Simulation summary

Crystal; Symmetry; Method; Heat of formation [eV per atom]
Hf3Ni2Cu3 intermetallic; P-62m, No. 189; r²SCAN; -0.28
barium calcium ruthenium oxide (BaCa2RuO5); Immm, No. 71; r²SCAN; -2.55